Calculated properties

When ZrNbP$_{2}$ [No. 160] is calculated with SCAN, the volume per atom is 17.2 Å³/atom.

We ran PET-MAD-S 1.6 (machine-learned potential) on Ag$_{2}$GaInO$_{4}$ [No. 164] and found that its C$_{44}$ is 9.42 GPa and its Poisson's ratio (Voigt–Reuss–Hill average) is 0.386.

When Sr$_{6}$ZrO$_{8}$ [No. 225] (uniaxial strain ε = +3% along [111]) is calculated with DFT-PBEsol, the wavenumber of the lowest-lying optical phonon at the Brillouin zone centre (negative if imaginary) is 60.22 cm⁻¹, the relative permittivity ε$_{r}$ (electronic contribution, averaged over directions) is 3.683, the orientationally averaged refractive index in the long-wavelength limit is 1.919 and the n$_{e}$ − n$_{o}$ is 0.015.

We ran DFT (LDA) on CuAuC$_{8}$N$_{6}$ [No. 8] (remark: doubtful: it includes the strain energy of another functional's geometry) and found that its E$_{f}$ is 0.50 eV/atom.

We ran DFT-PBEsol on Cd2Zn3S3Se2 [R3m] (remark: without LO-TO splitting) and found that its top zone-centre optical mode is 320 cm⁻¹.

We ran DFT-PBEsol on Fr$_{2}$K$_{2}$BrCl$_{3}$ [No. 6] and found that its B$_{0}$ is 15 GPa.

When TaMoIr$_{2}$ [No. 65] is calculated with DFT-PBEsol, the volume per atom is 15.1 Å³/atom.

When Y$_{2}$Ni$_{2}$Al [No. 71] is calculated with DFT-PBEsol, the volume per atom is 18.2 Å³/atom.